First-principles data

At the scalar-relativistic ωB97M-V level, a two-atom system of uncharged Ar and Ru in free space (lowest electronic state found, relative to the separated-atom limit) (remark: not checked against measurements) shows a potential energy of interaction with the atoms 1.2 Å apart of 48.38 eV, a potential energy of interaction with the atoms 1.3 Å apart of 32.21 eV, a potential energy of interaction with the atoms 1.4 Å apart of 21.62 eV, a potential energy of interaction with the atoms 1.5 Å apart of 14.55 eV, a potential energy of interaction with the atoms 1.6 Å apart of 9.585 eV and a potential energy of interaction with the atoms 1.8 Å apart of 4.055 eV.

According to scalar-relativistic ωB97M-V, a two-atom system of uncharged Ne and Sr in free space (lowest electronic state found, relative to the separated-atom limit) (remark: not checked against measurements) has a potential energy of interaction with the atoms 1.8 Å apart of 3.234 eV, a potential energy of interaction with the atoms 2 Å apart of 1.510 eV, a potential energy of interaction with the atoms 2.2 Å apart of 0.762 eV, a potential energy of interaction with the atoms 2.4 Å apart of 0.433 eV, a potential energy of interaction with the atoms 2.6 Å apart of 0.274 eV and a potential energy of interaction with the atoms 2.8 Å apart of 0.183 eV.

At the scalar-relativistic ωB97M-V level, a two-atom system of uncharged P and Br in free space (lowest electronic state found, relative to the separated-atom limit) (remark: not checked against measurements) shows a potential energy of interaction with the atoms 1.8 Å apart of -0.928 eV and a potential energy of interaction with the atoms 2 Å apart of -2.617 eV.

At the scalar-relativistic MP2 level, a two-atom system of uncharged Rh and Os in free space (lowest electronic state found, relative to the separated-atom limit) (remark: not checked against measurements; lacks spin-orbit coupling, which matters here; far from CCSD(T), as second order isn't enough) shows a potential energy of interaction with the atoms 1.5 Å apart of 13.71 eV, a potential energy of interaction with the atoms 1.6 Å apart of 5.624 eV and a potential energy of interaction with the atoms 1.8 Å apart of -1.618 eV.

At the scalar-relativistic PBE0 level, a two-atom system of uncharged K and Xe in free space (lowest electronic state found, relative to the separated-atom limit) (remark: not checked against measurements) shows a potential energy of interaction with the atoms 1.2 Å apart of 97.29 eV, a potential energy of interaction with the atoms 1.3 Å apart of 69.91 eV, a potential energy of interaction with the atoms 1.4 Å apart of 51.45 eV, a potential energy of interaction with the atoms 1.5 Å apart of 38.00 eV, a potential energy of interaction with the atoms 1.6 Å apart of 28.31 eV and a potential energy of interaction with the atoms 1.8 Å apart of 15.75 eV.

At the scalar-relativistic Hartree-Fock level, a two-atom system of uncharged Ge and Re in free space (lowest electronic state found, relative to the separated-atom limit) (remark: not checked against measurements) shows a potential energy of interaction with the atoms 0.8 Å apart of 479.3 eV and a potential energy of interaction with the atoms 0.9 Å apart of 293.5 eV.

According to scalar-relativistic Hartree-Fock, a two-atom system of uncharged Ga and Sb in free space (lowest electronic state found, relative to the separated-atom limit) (remark: not checked against measurements) has a potential energy of interaction with the atoms 1.3 Å apart of 45.95 eV, a potential energy of interaction with the atoms 1.4 Å apart of 30.55 eV, a potential energy of interaction with the atoms 1.5 Å apart of 20.52 eV, a potential energy of interaction with the atoms 1.6 Å apart of 13.85 eV, a potential energy of interaction with the atoms 1.8 Å apart of 6.340 eV and a potential energy of interaction with the atoms 2 Å apart of 2.406 eV.

At the scalar-relativistic Hartree-Fock level, an isolated pair of neutral Zr and Cd atoms (lowest electronic state found, relative to the separate atoms) (remark: not checked against measurements) shows a potential energy of interaction with the atoms 1.3 Å apart of 64.40 eV, a potential energy of interaction with the atoms 1.4 Å apart of 44.70 eV, a potential energy of interaction with the atoms 1.5 Å apart of 31.56 eV, a potential energy of interaction with the atoms 1.6 Å apart of 22.46 eV, a potential energy of interaction with the atoms 1.8 Å apart of 11.56 eV and a potential energy of interaction with the atoms 2 Å apart of 6.008 eV.

According to scalar-relativistic LDA, a two-atom system of uncharged Ne and Rh in free space (lowest electronic state found, relative to the separated-atom limit) (remark: not checked against measurements) has a potential energy of interaction with the atoms 0.5 Å apart of 885.7 eV, a potential energy of interaction with the atoms 0.6 Å apart of 482.6 eV, a potential energy of interaction with the atoms 0.7 Å apart of 279.1 eV, a potential energy of interaction with the atoms 0.8 Å apart of 170.2 eV, a potential energy of interaction with the atoms 0.9 Å apart of 107.0 eV and a potential energy of interaction with the atoms 1 Å apart of 67.78 eV.

According to scalar-relativistic CCSD(T), a two-atom system of uncharged Br and Sr in free space (lowest electronic state found, relative to the separated-atom limit) (remark: not checked against measurements) has a potential energy of interaction with the atoms 0.35 Å apart of 5741.7 eV, a potential energy of interaction with the atoms 0.4 Å apart of 3973.7 eV, a potential energy of interaction with the atoms 0.45 Å apart of 2859.7 eV, a potential energy of interaction with the atoms 0.5 Å apart of 2135.7 eV, a potential energy of interaction with the atoms 0.6 Å apart of 1154.4 eV and a potential energy of interaction with the atoms 0.7 Å apart of 664.6 eV.

At the scalar-relativistic PBE0 level, a two-atom system of uncharged Cr and W in free space (lowest electronic state found, relative to the separated-atom limit) (remark: not checked against measurements) shows a potential energy of interaction with the atoms 0.3 Å apart of 9822.1 eV, a potential energy of interaction with the atoms 0.35 Å apart of 6536.8 eV, a potential energy of interaction with the atoms 0.4 Å apart of 4439.7 eV, a potential energy of interaction with the atoms 0.45 Å apart of 3088.6 eV, a potential energy of interaction with the atoms 0.5 Å apart of 2207.1 eV and a potential energy of interaction with the atoms 0.6 Å apart of 1193.9 eV.

According to scalar-relativistic MP2, an isolated pair of neutral S and Xe atoms (lowest electronic state found, relative to the separate atoms) (remark: not checked against measurements) has a potential energy of interaction with the atoms 2.6 Å apart of 0.801 eV, a potential energy of interaction with the atoms 2.8 Å apart of 0.400 eV, a potential energy of interaction with the atoms 3 Å apart of 0.186 eV and a potential energy of interaction with the atoms 3.25 Å apart of 0.055 eV.

According to scalar-relativistic PBE0, a two-atom system of uncharged Li and Y in free space (lowest electronic state found, relative to the separated-atom limit) (remark: not checked against measurements) has a potential energy of interaction with the atoms 0.8 Å apart of 72.80 eV, a potential energy of interaction with the atoms 0.9 Å apart of 48.73 eV, a potential energy of interaction with the atoms 1 Å apart of 32.69 eV, a potential energy of interaction with the atoms 1.1 Å apart of 21.88 eV, a potential energy of interaction with the atoms 1.2 Å apart of 14.66 eV and a potential energy of interaction with the atoms 1.3 Å apart of 9.889 eV.

According to scalar-relativistic ωB97M-V, an isolated pair of neutral Nb and Tl atoms (lowest electronic state found, relative to the separate atoms) (remark: not checked against measurements) has a potential energy of interaction with the atoms 0.35 Å apart of 11094.9 eV, a potential energy of interaction with the atoms 0.4 Å apart of 7636.1 eV, a potential energy of interaction with the atoms 0.45 Å apart of 5335.8 eV, a potential energy of interaction with the atoms 0.5 Å apart of 3811.3 eV, a potential energy of interaction with the atoms 0.6 Å apart of 2097.4 eV and a potential energy of interaction with the atoms 0.7 Å apart of 1228.2 eV.

According to scalar-relativistic MP2, a two-atom system of uncharged Ni and Zr in free space (lowest electronic state found, relative to the separated-atom limit) (remark: not checked against measurements; far from CCSD(T), as second order isn't enough) has a potential energy of interaction with the atoms 1.3 Å apart of 17.92 eV, a potential energy of interaction with the atoms 1.4 Å apart of 8.089 eV, a potential energy of interaction with the atoms 1.5 Å apart of 2.057 eV, a potential energy of interaction with the atoms 1.6 Å apart of -1.759 eV and a potential energy of interaction with the atoms 1.8 Å apart of -5.308 eV.

According to scalar-relativistic r²SCAN, an isolated pair of neutral Ni and I atoms (lowest electronic state found, relative to the separate atoms) (remark: not checked against measurements) has a potential energy of interaction with the atoms 2.2 Å apart of -2.942 eV.

According to scalar-relativistic r²SCAN, a two-atom system of uncharged Ge and Mo in free space (lowest electronic state found, relative to the separated-atom limit) (remark: not checked against measurements) has a potential energy of interaction with the atoms 0.3 Å apart of 8508.6 eV, a potential energy of interaction with the atoms 0.35 Å apart of 5724.0 eV, a potential energy of interaction with the atoms 0.4 Å apart of 3959.1 eV, a potential energy of interaction with the atoms 0.45 Å apart of 2845.9 eV, a potential energy of interaction with the atoms 0.5 Å apart of 2098.1 eV and a potential energy of interaction with the atoms 0.6 Å apart of 1104.7 eV.

According to scalar-relativistic CCSD(T), a two-atom system of uncharged B and Lu in free space (lowest electronic state found, relative to the separated-atom limit) (remark: not checked against measurements) has a potential energy of interaction with the atoms 0.5 Å apart of 553.4 eV, a potential energy of interaction with the atoms 0.6 Å apart of 310.7 eV, a potential energy of interaction with the atoms 0.7 Å apart of 183.4 eV, a potential energy of interaction with the atoms 0.8 Å apart of 109.6 eV, a potential energy of interaction with the atoms 0.9 Å apart of 65.63 eV and a potential energy of interaction with the atoms 1 Å apart of 39.56 eV.

At the scalar-relativistic PBE0 level, a two-atom system of uncharged Cl and Ag in free space (lowest electronic state found, relative to the separated-atom limit) (remark: not checked against measurements) shows a potential energy of interaction with the atoms 1.2 Å apart of 44.39 eV, a potential energy of interaction with the atoms 1.3 Å apart of 28.08 eV, a potential energy of interaction with the atoms 1.4 Å apart of 17.24 eV, a potential energy of interaction with the atoms 1.5 Å apart of 9.946 eV, a potential energy of interaction with the atoms 1.6 Å apart of 5.059 eV and a potential energy of interaction with the atoms 1.8 Å apart of -0.293 eV.

According to scalar-relativistic LDA, a two-atom system of uncharged Nb and Te in free space (lowest electronic state found, relative to the separated-atom limit) (remark: not checked against measurements) has a potential energy of interaction with the atoms 1.4 Å apart of 49.62 eV, a potential energy of interaction with the atoms 1.5 Å apart of 31.96 eV, a potential energy of interaction with the atoms 1.6 Å apart of 19.68 eV, a potential energy of interaction with the atoms 1.8 Å apart of 5.109 eV, a potential energy of interaction with the atoms 2 Å apart of -1.552 eV and a potential energy of interaction with the atoms 2.2 Å apart of -4.287 eV.

At the scalar-relativistic Hartree-Fock level, a two-atom system of uncharged O and Rh in free space (lowest electronic state found, relative to the separated-atom limit) (remark: not checked against measurements) shows a potential energy of interaction with the atoms 0.15 Å apart of 11756.6 eV, a potential energy of interaction with the atoms 0.2 Å apart of 6871.0 eV, a potential energy of interaction with the atoms 0.25 Å apart of 4281.4 eV, a potential energy of interaction with the atoms 0.3 Å apart of 2787.6 eV, a potential energy of interaction with the atoms 0.35 Å apart of 1896.3 eV and a potential energy of interaction with the atoms 0.4 Å apart of 1343.0 eV.

According to scalar-relativistic Hartree-Fock, a two-atom system of uncharged Ga and I in free space (lowest electronic state found, relative to the separated-atom limit) (remark: not checked against measurements) has a potential energy of interaction with the atoms 1.3 Å apart of 51.49 eV, a potential energy of interaction with the atoms 1.4 Å apart of 34.46 eV, a potential energy of interaction with the atoms 1.5 Å apart of 22.85 eV, a potential energy of interaction with the atoms 1.6 Å apart of 14.80 eV, a potential energy of interaction with the atoms 1.8 Å apart of 5.231 eV and a potential energy of interaction with the atoms 2 Å apart of 0.598 eV.

At the scalar-relativistic MP2 level, a two-atom system of uncharged K and Zn in free space (lowest electronic state found, relative to the separated-atom limit) (remark: not checked against measurements) shows a potential energy of interaction with the atoms 1.8 Å apart of 5.993 eV, a potential energy of interaction with the atoms 2 Å apart of 3.649 eV, a potential energy of interaction with the atoms 2.2 Å apart of 2.193 eV, a potential energy of interaction with the atoms 2.4 Å apart of 1.287 eV, a potential energy of interaction with the atoms 2.6 Å apart of 0.728 eV and a potential energy of interaction with the atoms 2.8 Å apart of 0.392 eV.

At the scalar-relativistic Hartree-Fock level, a two-atom system of uncharged Cr and Pt in free space (lowest electronic state found, relative to the separated-atom limit) (remark: not checked against measurements) shows a potential energy of interaction with the atoms 0.3 Å apart of 10348.1 eV, a potential energy of interaction with the atoms 0.35 Å apart of 6890.0 eV, a potential energy of interaction with the atoms 0.4 Å apart of 4686.5 eV, a potential energy of interaction with the atoms 0.45 Å apart of 3283.9 eV, a potential energy of interaction with the atoms 0.5 Å apart of 2368.5 eV and a potential energy of interaction with the atoms 0.6 Å apart of 1298.9 eV.

According to scalar-relativistic r²SCAN, a two-atom system of uncharged Ga and Ag in free space (lowest electronic state found, relative to the separated-atom limit) (remark: not checked against measurements) has a potential energy of interaction with the atoms 2.2 Å apart of -1.670 eV.

At the scalar-relativistic r²SCAN level, an isolated pair of neutral Hf and Pt atoms (lowest electronic state found, relative to the separate atoms) (remark: not checked against measurements) shows a potential energy of interaction with the atoms 1 Å apart of 281.3 eV.

According to scalar-relativistic Hartree-Fock, a two-atom system of uncharged P and Y in free space (lowest electronic state found, relative to the separated-atom limit) (remark: not checked against measurements) has a potential energy of interaction with the atoms 0.5 Å apart of 1162.0 eV, a potential energy of interaction with the atoms 0.6 Å apart of 657.0 eV, a potential energy of interaction with the atoms 0.7 Å apart of 407.4 eV, a potential energy of interaction with the atoms 0.8 Å apart of 270.2 eV, a potential energy of interaction with the atoms 0.9 Å apart of 181.9 eV and a potential energy of interaction with the atoms 1 Å apart of 121.7 eV.

At the scalar-relativistic LDA level, a two-atom system of uncharged Pd and I in free space (lowest electronic state found, relative to the separated-atom limit) (remark: not checked against measurements) shows a potential energy of interaction with the atoms 0.8 Å apart of 670.2 eV, a potential energy of interaction with the atoms 0.9 Å apart of 424.0 eV, a potential energy of interaction with the atoms 1 Å apart of 270.3 eV, a potential energy of interaction with the atoms 1.1 Å apart of 171.0 eV, a potential energy of interaction with the atoms 1.2 Å apart of 107.9 eV and a potential energy of interaction with the atoms 1.3 Å apart of 68.22 eV.

According to scalar-relativistic LDA, a two-atom system of uncharged Ar and Se in free space (lowest electronic state found, relative to the separated-atom limit) (remark: not checked against measurements) has a potential energy of interaction with the atoms 0.5 Å apart of 1176.8 eV, a potential energy of interaction with the atoms 0.6 Å apart of 650.2 eV, a potential energy of interaction with the atoms 0.7 Å apart of 393.8 eV, a potential energy of interaction with the atoms 0.8 Å apart of 254.9 eV, a potential energy of interaction with the atoms 0.9 Å apart of 168.9 eV and a potential energy of interaction with the atoms 1 Å apart of 112.0 eV.

According to scalar-relativistic LDA, a two-atom system of uncharged Rb and Au in free space (lowest electronic state found, relative to the separated-atom limit) (remark: not checked against measurements) has a potential energy of interaction with the atoms 0.35 Å apart of 9917.6 eV, a potential energy of interaction with the atoms 0.4 Å apart of 6837.7 eV, a potential energy of interaction with the atoms 0.45 Å apart of 4810.9 eV, a potential energy of interaction with the atoms 0.5 Å apart of 3415.5 eV, a potential energy of interaction with the atoms 0.6 Å apart of 1829.6 eV and a potential energy of interaction with the atoms 0.7 Å apart of 1061.9 eV.

At the scalar-relativistic MP2 level, an isolated pair of neutral F and Ru atoms (lowest electronic state found, relative to the separate atoms) (remark: not checked against measurements; less sure, as one determinant describes the pair poorly) shows a potential energy of interaction with the atoms 1.6 Å apart of -2.966 eV.

According to scalar-relativistic CCSD(T), a two-atom system of uncharged He and O in free space (lowest electronic state found, relative to the separated-atom limit) (remark: not checked against measurements) has a potential energy of interaction with the atoms 2 Å apart of 0.133 eV, a potential energy of interaction with the atoms 2.2 Å apart of 0.051 eV and a potential energy of interaction with the atoms 2.4 Å apart of 0.017 eV.